Relaxed structures from a DFT study of an N vacancy near the interface of Si3N4 on the polar faces of Al0.25Ga0.75N

They can include metastable forms and reference structures, such as a clean host or a free molecule. Learned potentials proposed many of the starting structures, and made any amorphous part.

A reaction's end (Al20Ga55H23N145Si50, charge +1), relaxed in r2SCAN:
293
Lattice="11.4786 0 0 -0.4415 11.4701 0 -0.3003 -0.2072 23.7841" pbc="T T T"
H 7.21 10.301 0.013
H 4.378 2.871 0.388
N 10.187 1.183 0.477
N 0.036 6.611 0.55
N 7.034 1.938 0.746
N 9.154 4.398 0.667
N 6.101 5.04 0.717
N 0.676 3.506 0.845
N 2.115 8.843 0.833
N 10.522 9.643 0.807
N 4.268 11.1 0.776
N 1.56 0.336 0.884
N 8.287 7.37 0.903
N 5.207 8.009 0.898
N 3.085 5.678 0.953
N 7.433 10.403 0.994
Ga 8.786 2.474 1.236
Ga 10.123 7.832 1.335
Al 9.222 10.941 1.301
Ga 6.519 0.262 1.435
Al 0.382 1.645 1.354
Ga 5.9 3.239 1.385
Ga 10.907 4.869 1.406
Ga 7.844 5.585 1.434
Al 4.737 6.224 1.448
Ga 1.788 6.989 1.377
Al 0.792 10.114 1.398
Ga 3.235 0.759 1.5
H 2.959 2.481 1.455
Ga 6.958 8.612 1.535
Ga 3.882 9.311 1.486
Ga 2.417 4.063 1.579
N 8.774 2.498 3.244
N 9.208 10.916 3.221
N 0.35 1.728 3.269
N 5.629 3.299 3.299
N 10.943 4.825 3.316
N 10.086 7.816 3.291
N 0.84 10.049 3.312
N 6.509 0.19 3.369
N 3.466 0.905 3.409
N 7.801 5.527 3.353
N 4.8 6.306 3.364
N 1.728 7.086 3.367
N 6.928 8.592 3.441
N 3.881 9.3 3.409
N 2.533 4.056 3.492
Ga 10.08 1.216 3.942
Ga 6.986 1.987 3.938
Ga 10.525 9.625 3.932
Ga 1.647 0.408 3.958
Ga 3.868 2.724 3.986
Ga 0.757 3.489 4.01
Ga 9.18 4.27 3.958
Al 6.065 5.045 3.97
Al 3.026 5.822 3.968
Ga -0.047 6.588 3.999
Ga 8.313 7.325 3.979
Al 5.2 8.058 4.013
Al 2.121 8.834 3.996
Ga 7.442 10.412 3.969
Ga 4.337 11.108 4.051
N 6.09 5.02 5.847
N 1.676 0.44 5.909
N 10.083 1.21 5.891
N 6.972 1.945 5.894
N 3.886 2.73 5.922
N 0.752 3.522 5.946
N 9.237 4.285 5.9
N 2.989 5.834 5.874
N -0.041 6.541 5.945
N 8.32 7.342 5.909
N 5.178 8.111 5.889
N 2.151 8.836 5.895
N 10.522 9.634 5.879
N 7.409 10.439 5.915
N 4.359 11.109 5.991
Al 6.537 0.196 6.539
Ga 8.75 2.484 6.519
Ga 5.655 3.243 6.545
Ga 2.557 4.033 6.533
Al 10.966 4.789 6.539
Ga 7.858 5.54 6.503
Ga 4.767 6.305 6.533
Al 1.708 7.083 6.509
Ga 10.099 7.857 6.538
Ga 6.964 8.628 6.51
Al 3.881 9.345 6.534
Ga 9.198 10.899 6.548
Ga 3.443 0.945 6.575
Ga 0.365 1.717 6.583
Ga 0.817 10.121 6.565
N 6.531 0.205 8.437
N 10.982 4.78 8.428
N 7.817 5.54 8.433
N 1.718 7.085 8.391
N 6.938 8.614 8.448
N 3.915 9.315 8.418
N 3.415 0.988 8.53
N 0.408 1.685 8.542
N 8.749 2.49 8.456
N 5.623 3.271 8.494
N 2.604 3.991 8.488
N 4.824 6.302 8.482
N 10.098 7.898 8.474
N 0.839 10.177 8.53
N 9.205 10.903 8.495
Ga 9.19 4.3 9.04
Ga -0.047 6.592 9.038
Ga 8.307 7.347 9.021
Al 5.217 8.079 9.039
Ga 10.077 1.222 9.123
Ga 6.975 1.986 9.102
Al 3.891 2.744 9.114
Ga 0.834 3.505 9.145
Al 6.101 5.02 9.062
Ga 3.015 5.801 9.098
Ga 2.148 8.845 9.126
Ga 7.422 10.396 9.091
Ga 4.303 11.121 9.074
Al 1.711 0.44 9.182
Ga 10.551 9.681 9.199
N 8.341 7.371 10.927
N 5.21 8.079 10.922
N 3.9 2.755 11.01
N 9.191 4.305 10.959
N 6.126 4.992 10.952
N 2.964 5.832 11.042
N -0.018 6.635 10.956
N 7.429 10.403 11.049
N 4.261 11.041 11.011
N 1.685 0.446 11.104
N 10.065 1.288 11.062
N 7.038 1.974 11.069
N 0.816 3.487 11.141
N 2.179 8.799 11.088
N 10.555 9.747 11.212
Ga 10.965 4.86 11.535
Ga 6.464 0.16 11.594
Al 8.784 2.573 11.591
Ga 5.667 3.221 11.64
Ga 7.858 5.613 11.594
Ga 4.782 6.266 11.564
Ga 10.097 7.893 11.607
Ga 6.984 8.589 11.568
Al 3.929 9.26 11.615
Ga 3.474 0.959 11.721
Al 0.349 1.699 11.665
Al 1.671 7.063 11.682
Ga 2.604 4.049 11.791
Ga 9.129 11.018 11.765
Ga 0.941 10.109 11.876
H 0.223 1.504 13.243
H 3.725 1.117 13.297
N 6.099 0.007 13.425
N 8.945 2.946 13.396
N 10.797 5.201 13.46
N 8.078 5.77 13.507
N 5.013 6.111 13.46
N 9.999 7.817 13.499
N 6.987 8.283 13.455
N 1.402 7.149 13.552
N 4.064 8.694 13.561
N 5.581 3.14 13.732
N 2.96 4.274 13.662
N 9.03 -0.004 13.807
N 1.577 9.832 13.818
H 6.555 3.39 13.944
H -0.011 4.535 13.877
Si 9.152 4.567 13.945
Si 8.403 7.416 14.011
Si 5.497 7.619 14.047
H 4.268 9.629 13.953
Si -0.205 6.842 14.118
Si 4.563 4.657 14.216
H 0.449 2.655 14.298
Si 2.389 8.345 14.317
Si 5.611 1.342 14.449
H 9.328 10.969 14.359
Si 6.964 11.182 14.484
Si 8.846 1.721 14.575
N 0.559 3.39 15.01
N 7.266 1.382 15.149
Si 2.18 3.9 15.123
Si 0.905 10.61 15.111
N 1.535 0.812 15.38
N 10.68 10.655 15.54
N 9.213 4.327 15.615
N 3.376 2.741 15.716
N 8.479 7.863 15.718
N 4.665 0.464 15.774
N 10.1 1.841 15.782
N 5.701 7.655 15.76
N 6.596 10.175 15.787
N 4.72 4.839 15.95
N -0.366 6.802 15.873
Si 10.626 3.464 16.035
N 2.815 8.056 16.008
Si -0.09 0.816 16.138
Si 3.032 1.179 16.148
H 9.055 5.124 16.216
N 1.964 5.257 16.25
Si 7.049 8.591 16.297
Si 9.824 7.599 16.749
Si 4.38 7.937 16.743
Si 4.547 3.347 16.838
N 1.3 10.035 16.756
Si 5.28 10.863 16.772
H 6.431 2.069 16.898
Si 0.517 5.763 17.006
Si 3.456 5.399 17.054
Si -0.35 10.209 17.158
N 4.26 9.58 17.392
N -0.383 4.216 17.474
Si 2.523 9.173 17.453
N 5.71 2.364 17.566
H 6.84 6.065 17.681
N 2.603 1.354 17.802
N 10.319 8.928 17.802
N -0.125 0.327 17.869
N 9.425 6.451 17.945
N 4.058 6.715 17.948
N 6.891 0.124 18.021
N 7.109 8.777 18.012
N 3.506 4.008 18.065
H 2.024 0.625 18.19
N 0.631 6.757 18.448
H 8.801 2.142 18.485
Si 7.953 6.008 18.64
Si 7.403 10.367 18.737
Si 2.663 2.74 18.794
Si 10.095 3.896 18.913
Si 5.966 1.278 18.982
N 9.672 2.215 19.009
N 8.39 4.442 19.179
Si 10.59 6.526 19.226
N 2.127 8.862 19.199
Si 10.394 0.693 19.288
N 9.005 10.682 19.38
Si 10.136 9.306 19.503
Si 6.526 8.138 19.571
Si 4.295 6.309 19.658
N 5.012 -0.04 19.799
N 1.297 3.035 19.845
Si 1.627 7.28 19.799
N 10.951 4.995 19.942
N 3.788 2.336 20.011
N 5.477 4.951 19.953
N 2.591 5.874 20.14
N 7.524 6.875 20.101
N 4.915 7.945 20.123
N 6.408 2.505 20.187
N 9.929 7.781 20.182
N 6.661 9.768 20.178
Si 7.149 4.056 20.264
N 2.169 0.334 20.387
Si 1.737 10.076 20.439
Si 4.917 3.428 20.503
Si 1.143 4.671 20.477
N -0.004 9.9 20.462
Si 3.806 0.758 20.634
Si 4.809 9.752 20.654
Si 1.163 1.61 20.936
N 11.024 0.944 21.029
H -0.366 10.706 20.988
Si 8.714 7.386 21.32
N 0.727 7.38 21.436
H 0.186 8.244 21.388
N 3.163 9.902 21.531
Si 7.286 10.105 21.774
N 8.384 0.295 22.009
N 7.377 4.326 22.005
N 4.544 3.751 22.156
N 0.791 4.843 22.195
N 9.559 6.038 22.222
N 8.226 8.755 22.183
N 4.133 0.972 22.319
N 5.551 10.163 22.271
H 7.583 0.834 22.362
Si 9.823 1.26 22.369
N 1.742 2.343 22.431
N 10.128 3.04 22.38
H 5.553 6.207 22.368
Si -0.154 6.25 22.503
Si 3.527 2.492 22.738
Si 8.977 4.41 22.675
Si 5.811 4.801 22.732
Si 4.064 10.844 22.802
Si 0.386 3.37 22.908
H 1.883 8.618 23.594
H 10.154 9.404 23.567
H 7.939 7.332 23.677
H 4.942 7.859 23.661

A reaction's end (Al20Ga55H23N145Si50, charge +1), relaxed in r2SCAN:
293
Lattice="11.4786 0 0 -0.4415 11.4701 0 -0.3003 -0.2072 23.7841" pbc="T T T"
H 7.293 10.314 0.007
N 10.208 1.203 0.458
N 0.041 6.642 0.53
N 9.167 4.411 0.669
N 7.008 1.964 0.751
N 0.72 3.563 0.805
N 6.1 5.034 0.765
N 2.144 8.898 0.815
N 10.551 9.669 0.795
N 4.352 11.024 0.767
N 1.628 0.355 0.855
N 3.131 5.879 0.859
N 8.308 7.374 0.904
N 5.279 8.035 0.891
N 7.484 10.425 0.992
Ga 8.777 2.498 1.224
Al 0.421 1.671 1.31
Ga 10.137 7.855 1.322
Al 9.26 10.97 1.298
Ga 6.561 0.266 1.421
Ga 3.357 0.633 1.426
Ga 5.817 3.223 1.402
Ga 2.529 4.23 1.373
Ga 10.931 4.898 1.386
Ga 7.853 5.587 1.442
Al 4.788 6.281 1.441
Ga 1.779 7.072 1.357
Al 0.819 10.143 1.379
Ga 7.008 8.64 1.537
Ga 3.926 9.274 1.488
H 2.419 2.325 1.622
H 2.173 2.305 2.329
N 0.377 1.751 3.241
N 8.801 2.515 3.231
N 9.243 10.94 3.216
N 3.52 0.932 3.338
N 5.675 3.32 3.326
N 2.603 4.1 3.346
N 10.968 4.853 3.296
N 1.746 7.115 3.347
N 10.111 7.844 3.279
N 0.869 10.072 3.293
N 6.546 0.205 3.359
N 7.833 5.549 3.359
N 4.832 6.335 3.354
N 6.961 8.616 3.441
N 3.909 9.313 3.407
Ga 1.686 0.426 3.926
Ga 10.11 1.242 3.929
Ga 7.02 2.002 3.933
Ga 0.812 3.538 3.946
Ga 9.21 4.287 3.946
Al 3.057 5.852 3.933
Ga 10.554 9.648 3.923
Ga 3.916 2.763 3.959
Al 6.097 5.07 3.967
Ga -0.025 6.614 3.985
Ga 8.344 7.346 3.976
Al 5.233 8.08 4.012
Al 2.146 8.856 3.987
Ga 7.477 10.432 3.967
Ga 4.375 11.129 4.035
N 6.113 5.041 5.843
N 3.009 5.849 5.843
N 1.707 0.459 5.877
N 10.11 1.23 5.877
N 6.997 1.959 5.888
N 3.903 2.75 5.892
N 0.79 3.548 5.893
N 9.262 4.3 5.888
N -0.019 6.561 5.929
N 8.345 7.36 5.905
N 5.202 8.13 5.885
N 2.173 8.853 5.883
N 10.547 9.653 5.869
N 7.435 10.458 5.911
N 4.381 11.129 5.973
Al 6.56 0.213 6.531
Ga 0.396 1.742 6.549
Ga 8.774 2.501 6.51
Ga 5.676 3.26 6.528
Ga 2.581 4.053 6.518
Al 10.993 4.804 6.514
Ga 7.883 5.557 6.495
Ga 4.785 6.322 6.521
Al 1.729 7.098 6.493
Ga 10.123 7.875 6.531
Ga 6.988 8.645 6.506
Al 3.902 9.364 6.523
Ga 9.224 10.919 6.54
Ga 3.466 0.966 6.558
Ga 0.84 10.142 6.55
N 6.545 0.217 8.427
N 8.765 2.502 8.445
N 11.002 4.79 8.405
N 7.834 5.553 8.424
N 1.734 7.097 8.376
N 6.953 8.627 8.443
N 3.929 9.33 8.406
N 3.431 1.004 8.512
N 0.427 1.702 8.513
N 5.636 3.284 8.478
N 2.621 4.006 8.471
N 4.836 6.316 8.47
N 10.115 7.912 8.466
N 0.855 10.192 8.514
N 9.221 10.916 8.486
Ga 9.209 4.312 9.026
Al 6.114 5.032 9.05
Ga -0.031 6.603 9.027
Ga 8.322 7.36 9.014
Al 5.229 8.092 9.031
Ga 10.096 1.236 9.108
Ga 6.988 1.998 9.092
Al 3.906 2.757 9.103
Ga 0.85 3.518 9.131
Ga 3.028 5.815 9.091
Ga 2.162 8.858 9.115
Ga 7.436 10.41 9.085
Ga 4.317 11.135 9.066
Al 1.726 0.455 9.165
Ga 10.567 9.694 9.191
N 9.2 4.313 10.945
N 6.133 5 10.94
N -0.012 6.642 10.945
N 8.348 7.382 10.919
N 5.214 8.087 10.914
N 10.075 1.296 11.049
N 3.908 2.765 10.999
N 2.97 5.84 11.034
N 7.435 10.413 11.043
N 4.267 11.051 11.002
N 1.692 0.455 11.085
N 7.044 1.982 11.058
N 0.824 3.495 11.125
N 2.184 8.807 11.078
N 10.563 9.755 11.204
Ga 10.972 4.867 11.526
Ga 6.469 0.169 11.591
Al 8.791 2.58 11.577
Ga 5.674 3.23 11.634
Ga 7.865 5.621 11.58
Ga 4.788 6.272 11.558
Ga 10.103 7.901 11.601
Ga 6.987 8.597 11.563
Al 3.932 9.269 11.608
Ga 3.478 0.969 11.711
Al 0.358 1.707 11.653
Al 1.674 7.071 11.677
Ga 2.609 4.057 11.786
Ga 9.135 11.027 11.758
Ga 0.948 10.118 11.868
H 0.236 1.507 13.23
H 3.709 1.123 13.287
N 6.094 0.013 13.422
N 8.943 2.946 13.382
N 6.978 8.285 13.449
N 10.794 5.202 13.45
N 8.075 5.772 13.493
N 5.008 6.11 13.454
N 1.395 7.153 13.547
N 9.992 7.82 13.493
N 4.057 8.695 13.555
N 5.577 3.144 13.728
N 2.953 4.276 13.66
N 9.022 -0.002 13.8
N 1.575 9.835 13.813
H 6.549 3.396 13.944
H -0.015 4.536 13.871
Si 9.147 4.567 13.931
H 4.261 9.63 13.95
Si 8.394 7.418 14.002
Si 5.487 7.621 14.043
Si -0.214 6.843 14.114
Si 4.556 4.658 14.216
H 0.445 2.655 14.295
Si 2.382 8.346 14.316
H 9.322 10.974 14.352
Si 5.61 1.348 14.452
Si 6.957 11.185 14.485
Si 8.839 1.724 14.564
N 0.551 3.392 15.005
N 7.262 1.387 15.148
Si 2.173 3.9 15.123
Si 0.896 10.61 15.106
N 1.527 0.811 15.382
N 10.669 10.653 15.526
N 9.199 4.322 15.599
N 3.37 2.743 15.717
N 8.46 7.86 15.709
N 4.659 0.47 15.773
N 10.093 1.839 15.768
N 5.683 7.658 15.755
N 6.587 10.182 15.792
N -0.386 6.793 15.867
Si 10.613 3.461 16.025
N 4.709 4.839 15.95
N 2.805 8.05 16.009
Si -0.101 0.813 16.132
Si 3.023 1.181 16.15
H 9.037 5.117 16.204
N 1.949 5.254 16.253
Si 7.032 8.59 16.291
Si 9.8 7.586 16.743
N 1.28 10.026 16.749
Si 4.539 3.349 16.847
Si 4.368 7.932 16.751
Si 5.263 10.868 16.777
H 6.421 2.066 16.941
Si 0.495 5.754 17.003
Si 3.442 5.395 17.059
Si -0.372 10.2 17.145
Si 2.504 9.17 17.45
N 4.24 9.58 17.395
N 11.066 4.212 17.469
N 5.698 2.374 17.598
H 6.792 6.047 17.695
N 2.605 1.351 17.805
N 10.293 8.918 17.788
N -0.149 0.318 17.858
N 9.386 6.436 17.937
N 6.838 0.122 18.041
N 4.053 6.703 17.959
N 7.076 8.766 18.007
N 3.496 4.008 18.067
H 2.041 0.615 18.203
N 0.596 6.749 18.443
H 8.745 2.138 18.465
Si 7.916 5.995 18.643
Si 7.364 10.359 18.73
Si 2.668 2.737 18.803
Si 10.046 3.888 18.901
Si 5.914 1.281 19.023
N 9.625 2.207 18.972
N 8.335 4.43 19.196
Si 10.554 6.514 19.218
N 2.101 8.855 19.192
Si 10.349 0.687 19.261
N 8.968 10.672 19.356
Si 10.103 9.299 19.488
Si 6.488 8.125 19.567
Si 4.256 6.283 19.682
N 4.972 -0.037 19.849
N 1.278 3.03 19.822
Si 1.593 7.276 19.79
N 10.91 4.981 19.93
N 3.774 2.321 20.03
N 5.398 4.905 20.067
N 2.548 5.865 20.131
N 7.486 6.863 20.101
N 4.883 7.928 20.132
N 9.891 7.774 20.167
N 6.629 9.755 20.169
N 6.38 2.482 20.253
Si 7.087 4.054 20.292
N 2.133 0.322 20.386
N -0.037 9.893 20.447
Si 1.708 10.068 20.434
Si 1.11 4.661 20.453
Si 3.756 0.76 20.692
Si 4.876 3.365 20.654
Si 4.778 9.742 20.652
Si 1.112 1.601 20.905
N 10.972 0.942 20.986
H -0.399 10.703 20.965
Si 8.684 7.381 21.314
N 0.697 7.385 21.417
H 0.154 8.249 21.372
N 3.135 9.884 21.534
Si 7.258 10.097 21.761
N 8.357 0.288 22.003
N 7.332 4.337 22.035
N 0.762 4.842 22.17
N 9.536 6.039 22.217
N 8.203 8.752 22.177
H 7.547 0.84 22.307
Si 9.795 1.262 22.339
N 4.504 3.635 22.329
N 5.534 10.15 22.261
N 4.036 0.948 22.397
N 1.627 2.297 22.408
N 10.079 3.043 22.36
H 5.447 6.163 22.418
Si -0.172 6.255 22.484
Si 8.942 4.417 22.674
Si 5.756 4.769 22.787
Si 4.054 10.818 22.796
Si 0.332 3.368 22.866
Si 3.378 2.432 22.991
H 1.922 8.666 23.577
H 10.185 9.435 23.555
H 7.951 7.33 23.677
H 5.006 7.892 23.654

A reaction's end (Al20Ga55H23N145Si50, charge +1), relaxed in r2SCAN:
293
Lattice="11.4786 0 0 -0.4415 11.4701 0 -0.3003 -0.2072 23.7841" pbc="T T T"
H 7.289 10.404 0.006
H 3.462 2.234 0.428
N 10.19 1.226 0.474
N 0.051 6.647 0.529
N 9.196 4.427 0.682
N 4.311 11.08 0.74
N 6.951 2.052 0.803
N 0.821 3.538 0.821
N 6.154 5.115 0.78
N 2.127 8.946 0.823
N 10.547 9.703 0.806
N 1.59 0.414 0.895
N 3.125 5.913 0.892
N 8.327 7.43 0.91
N 5.27 8.084 0.897
N 7.462 10.484 0.998
Ga 8.745 2.526 1.246
Ga 10.154 7.882 1.33
Al 9.249 11 1.317
Ga 6.53 0.332 1.427
Ga 3.314 0.719 1.407
Al 0.404 1.708 1.351
H 4.172 3.522 1.404
Ga 10.976 4.893 1.389
Ga 7.892 5.641 1.446
Al 4.797 6.322 1.449
Ga 1.783 7.111 1.362
Al 0.808 10.19 1.403
Ga 5.82 3.35 1.534
Ga 2.576 4.274 1.504
Ga 7.006 8.685 1.533
Ga 3.914 9.329 1.49
N 8.811 2.541 3.25
N 9.242 10.966 3.229
N 3.512 1.016 3.303
N 0.377 1.787 3.259
N 10.986 4.871 3.299
N 10.127 7.874 3.287
N 0.876 10.115 3.309
N 6.542 0.245 3.368
N 2.584 4.11 3.418
N 7.855 5.591 3.368
N 4.841 6.364 3.37
N 1.753 7.148 3.359
N 6.965 8.649 3.441
N 3.909 9.36 3.409
N 5.733 3.37 3.457
Ga 1.695 0.484 3.919
Ga 10.116 1.268 3.944
Ga 10.561 9.68 3.934
Ga 7.04 2.032 3.976
Ga 3.935 2.809 3.978
Ga 0.812 3.547 3.975
Ga 9.221 4.318 3.953
Al 6.125 5.121 4.014
Al 3.063 5.884 3.955
Ga -0.015 6.637 3.992
Ga 8.356 7.385 3.981
Al 5.235 8.118 4.014
Al 2.148 8.892 3.995
Ga 7.47 10.465 3.972
Ga 4.364 11.184 4.025
N 1.718 0.49 5.877
N 10.117 1.252 5.89
N 7.012 1.978 5.926
N 3.911 2.777 5.914
N 0.792 3.569 5.919
N 9.27 4.325 5.899
N 6.127 5.087 5.884
N 3.016 5.876 5.86
N -0.014 6.583 5.937
N 8.354 7.392 5.912
N 5.206 8.163 5.888
N 2.177 8.88 5.891
N 10.554 9.68 5.878
N 7.436 10.483 5.918
N 4.379 11.163 5.968
Al 6.562 0.235 6.542
Ga 8.786 2.524 6.527
Ga 5.688 3.29 6.536
Ga 2.586 4.077 6.529
Al 10.999 4.827 6.528
Ga 7.899 5.589 6.511
Ga 4.79 6.358 6.537
Al 1.733 7.124 6.502
Ga 10.131 7.901 6.537
Ga 6.993 8.67 6.511
Al 3.906 9.395 6.523
Ga 9.226 10.941 6.547
Ga 3.47 0.996 6.569
Ga 0.403 1.762 6.563
Ga 0.848 10.173 6.552
N 6.546 0.229 8.437
N 11.007 4.808 8.418
N 7.845 5.573 8.439
N 1.737 7.117 8.384
N 6.957 8.643 8.449
N 3.934 9.35 8.409
N 3.435 1.022 8.523
N 0.433 1.716 8.527
N 8.774 2.519 8.461
N 5.643 3.302 8.489
N 2.625 4.024 8.483
N 4.839 6.337 8.485
N 10.121 7.93 8.474
N 0.861 10.213 8.52
N 9.225 10.931 8.493
Ga 9.215 4.328 9.037
Ga -0.027 6.62 9.033
Ga 8.329 7.379 9.022
Al 5.233 8.112 9.037
Ga 10.102 1.25 9.116
Ga 6.992 2.014 9.094
Al 3.912 2.776 9.109
Ga 0.855 3.533 9.138
Al 6.121 5.05 9.053
Ga 3.031 5.833 9.097
Ga 2.167 8.877 9.118
Ga 7.441 10.424 9.089
Ga 4.32 11.151 9.071
Al 1.733 0.472 9.175
Ga 10.573 9.711 9.195
N 6.138 5.01 10.942
N 8.353 7.392 10.927
N 5.217 8.098 10.921
N 3.913 2.776 11.005
N 9.204 4.319 10.955
N 2.971 5.849 11.04
N -0.01 6.65 10.952
N 7.441 10.418 11.046
N 4.269 11.059 11.006
N 1.701 0.465 11.099
N 10.08 1.302 11.056
N 7.047 1.987 11.062
N 0.827 3.502 11.132
N 2.188 8.815 11.082
N 10.569 9.764 11.211
Ga 10.975 4.874 11.529
Ga 6.474 0.173 11.588
Al 8.794 2.583 11.577
Ga 5.681 3.239 11.634
Ga 7.869 5.628 11.581
Ga 4.791 6.279 11.556
Ga 10.107 7.91 11.607
Ga 6.99 8.605 11.568
Al 3.936 9.277 11.615
Ga 3.49 0.981 11.713
Al 0.362 1.714 11.659
Al 1.676 7.078 11.678
Ga 2.61 4.066 11.786
Ga 9.139 11.032 11.762
Ga 0.954 10.125 11.872
H 0.238 1.506 13.235
H 3.761 1.138 13.297
N 6.092 -0.01 13.415
N 8.941 2.938 13.384
N 10.794 5.195 13.454
N 8.075 5.766 13.494
N 5.005 6.102 13.452
N 1.394 7.147 13.549
N 9.994 7.815 13.497
N 6.978 8.277 13.451
N 4.058 8.687 13.56
N 5.578 3.138 13.724
N 2.952 4.266 13.662
N 9.019 -0.012 13.8
N 1.581 9.83 13.815
H -0.016 4.529 13.872
Si 9.145 4.559 13.93
H 6.549 3.386 13.95
Si 8.395 7.409 14.001
Si 5.487 7.609 14.04
H 4.263 9.62 13.958
Si -0.214 6.834 14.115
Si 4.556 4.647 14.211
H 0.439 2.64 14.289
Si 2.383 8.336 14.315
Si 5.591 1.328 14.432
H 9.318 10.964 14.352
Si 6.953 11.17 14.48
Si 8.829 1.712 14.56
N 0.547 3.375 15.002
N 7.25 1.372 15.139
Si 2.17 3.881 15.12
Si 0.893 10.596 15.107
N 1.52 0.797 15.388
N 10.665 10.635 15.524
N 9.192 4.307 15.597
N 3.371 2.723 15.711
N 8.459 7.842 15.708
N 4.653 0.446 15.767
N 10.085 1.821 15.766
N 5.681 7.633 15.753
N 6.581 10.158 15.781
N 4.709 4.821 15.946
N -0.39 6.772 15.868
Si 10.606 3.442 16.018
N 2.801 8.025 16.008
Si -0.111 0.793 16.131
Si 3.023 1.163 16.145
H 9.035 5.1 16.205
N 1.944 5.227 16.258
Si 7.028 8.567 16.284
Si 9.794 7.561 16.743
Si 4.366 7.906 16.749
N 1.276 10.009 16.747
Si 4.545 3.328 16.837
Si 5.258 10.841 16.766
H 6.419 2.038 16.909
Si 0.487 5.726 17.001
Si 3.441 5.372 17.053
Si -0.377 10.177 17.142
Si 2.499 9.144 17.439
N 4.239 9.554 17.386
N 11.052 4.189 17.465
N 5.71 2.35 17.581
H 6.775 6.019 17.698
N 2.618 1.335 17.803
N 10.293 8.892 17.786
N -0.162 0.294 17.857
N 9.371 6.409 17.933
N 6.868 0.098 18.016
N 4.051 6.677 17.956
N 7.072 8.734 18
N 3.507 3.985 18.062
H 2.044 0.603 18.195
H 8.748 2.11 18.396
N 0.58 6.712 18.444
Si 7.903 5.965 18.641
Si 7.363 10.324 18.719
Si 2.653 2.731 18.788
Si 10.028 3.858 18.893
Si 5.945 1.248 18.989
N 9.598 2.176 18.954
Si 10.32 0.657 19.249
N 8.316 4.399 19.194
Si 10.537 6.484 19.216
N 2.086 8.819 19.172
N 8.958 10.637 19.351
Si 10.093 9.269 19.485
Si 6.484 8.093 19.56
Si 4.245 6.248 19.678
N 4.965 -0.074 19.759
N 1.236 3.01 19.768
Si 1.583 7.242 19.781
N 10.883 4.95 19.932
N 3.704 2.324 20.075
N 5.382 4.866 20.079
N 2.537 5.831 20.119
N 7.476 6.831 20.102
N 4.877 7.895 20.12
N 6.355 2.447 20.245
N 9.878 7.745 20.162
N 6.619 9.728 20.157
N 2.105 0.282 20.323
Si 7.074 4.025 20.299
Si 1.084 4.633 20.44
Si 1.688 10.027 20.41
N -0.054 9.857 20.455
Si 3.741 0.702 20.581
Si 4.766 9.7 20.624
Si 4.865 3.329 20.669
Si 1.071 1.567 20.83
N 10.941 0.918 20.965
H -0.412 10.674 20.962
Si 8.677 7.353 21.314
N 0.691 7.356 21.404
H 0.147 8.219 21.36
N 3.119 9.836 21.496
Si 7.244 10.067 21.755
N 8.347 0.264 22.012
N 7.329 4.3 22.045
N 0.764 4.817 22.165
N 9.536 6.02 22.218
N 8.192 8.728 22.17
N 5.515 10.113 22.239
H 7.532 0.822 22.291
N 4.055 0.868 22.259
N 1.597 2.257 22.325
Si 9.786 1.249 22.354
N 10.097 3.029 22.38
N 4.483 3.573 22.372
H 5.397 6.094 22.387
Si -0.168 6.237 22.486
Si 3.323 2.298 22.734
Si 8.948 4.404 22.685
Si 5.753 4.732 22.822
Si 4.035 10.777 22.764
Si 0.355 3.343 22.872
H 1.901 8.709 23.585
H 10.193 9.469 23.566
H 7.971 7.389 23.682
H 4.998 7.931 23.66
